Calculated properties

* bare Mo(110) slab, surface Mo atom (bonded to 10 Mo, and to As of the adsorbate; 0.1 Å above the adsorbate-free surface's top heavy atom) beside intact adsorbed AsH3, adsorbate coverage of 0.89 per nm²: PBEsol ΔSCF on r2SCAN+rVV10 geometries (remark: its lab check passed, but had no case like this; at best metastable, as a reacted form is lower) Fermi-referenced Mo 3d5/2 XPS binding energy calibrated to a single measured peak 227.60 eV, Mo 3d5/2 BE shift from the substrate signal -0.30 eV